NiSnS2O8 (C2/m) / r2SCAN+U / mean atoms-in-molecules (AIM) charge on Ni 1.48 e / mean atoms-in-molecules (AIM) charge on Sn 1.64 e / mean atoms-in-molecules (AIM) charge on S 4.08 e / mean atoms-in-molecules (AIM) charge on O -1.41 e
RbAgHgBr5 (C2/c) / r2SCAN+rVV10 / mean atoms-in-molecules (AIM) charge on Rb 0.86 e / mean atoms-in-molecules (AIM) charge on Ag 0.66 e / mean atoms-in-molecules (AIM) charge on Hg 0.70 e / mean atoms-in-molecules (AIM) charge on Br -0.44 e
BeHI (Cmc21) / r2SCAN+rVV10 / mean atoms-in-molecules (AIM) charge on Be 1.65 e / mean atoms-in-molecules (AIM) charge on H -0.88 e / mean atoms-in-molecules (AIM) charge on I -0.77 e
Sm2O3 (P-3m1) / DFT-r2SCAN / mean atoms-in-molecules (AIM) charge on Sm 2.14 e / mean atoms-in-molecules (AIM) charge on O -1.43 e
Y2AsSe (P4/mmm) / DFT-r2SCAN / mean atoms-in-molecules (AIM) charge on Y 1.77 e / mean atoms-in-molecules (AIM) charge on As -1.95 e / mean atoms-in-molecules (AIM) charge on Se -1.59 e
Ti2Ca2BaH14 (I4/mmm) / DFT-r2SCAN / mean atoms-in-molecules (AIM) charge on Ba 1.53 e / mean atoms-in-molecules (AIM) charge on Ca 1.52 e / mean atoms-in-molecules (AIM) charge on Ti 1.71 e / mean atoms-in-molecules (AIM) charge on H -0.57 e
CoNd2BaO5 (Immm) / r2SCAN+U / mean atoms-in-molecules (AIM) charge on Ba 1.56 e / mean atoms-in-molecules (AIM) charge on Nd 2.12 e / mean atoms-in-molecules (AIM) charge on Co 1.31 e / mean atoms-in-molecules (AIM) charge on O -1.42 e
Ba2CeNiO5 (Cmc21) / r2SCAN+U / mean atoms-in-molecules (AIM) charge on Ba 1.55 e / mean atoms-in-molecules (AIM) charge on Ce 2.27 e / mean atoms-in-molecules (AIM) charge on Ni 1.19 e / mean atoms-in-molecules (AIM) charge on O -1.31 e
Rh3CoV2 (Cmmm) / DFT-r2SCAN / mean atoms-in-molecules (AIM) charge on V 1.18 e / mean atoms-in-molecules (AIM) charge on Co 0.05 e / mean atoms-in-molecules (AIM) charge on Rh -0.80 e
Fe17La2C2 (C2/m) / DFT-r2SCAN / mean atoms-in-molecules (AIM) charge on La 1.48 e / mean atoms-in-molecules (AIM) charge on Fe -0.02 e / mean atoms-in-molecules (AIM) charge on C -1.32 e
Cs8Sb2Te (Immm) / r2SCAN+rVV10 / mean atoms-in-molecules (AIM) charge on Cs 0.66 e / mean atoms-in-molecules (AIM) charge on Sb -1.89 e / mean atoms-in-molecules (AIM) charge on Te -1.47 e
RhCu5 (Cmmm) / DFT-r2SCAN / mean atoms-in-molecules (AIM) charge on Rh -0.39 e / mean atoms-in-molecules (AIM) charge on Cu 0.08 e